Simulation summary

Ba<sub>3</sub>Ga<sub>3</sub>As (barium gallium arsenide) in Imm2, no. 44 / DFT-r2SCAN / √⟨v_F²⟩: 3.29 10⁵ m/s / plasma frequency along the a axis: 2.65 eV / plasma frequency along the b axis: 1.65 eV / c-axis plasma frequency: 0.72 eV
1T-RhTe<sub>2</sub> / DFT-r2SCAN / √⟨v_F²⟩: 7.09 10⁵ m/s / plasma frequency along the a axis: 5.82 eV / plasma frequency along the b axis: 5.82 eV / c-axis plasma frequency: 4.41 eV
Sc2Cu2P3 in R-3m / DFT-r2SCAN / √⟨v_F²⟩: 4.26 10⁵ m/s / plasma frequency along the a axis: 3.59 eV / plasma frequency along the b axis: 3.59 eV / c-axis plasma frequency: 2.21 eV
NaHf<sub>3</sub>N<sub>4</sub> (sodium hafnium nitride) in P6<sub>3</sub>/mmc, no. 194 / DFT-r2SCAN / √⟨v_F²⟩: 5.95 10⁵ m/s / plasma frequency along the a axis: 4.07 eV / plasma frequency along the b axis: 4.07 eV / c-axis plasma frequency: 0.75 eV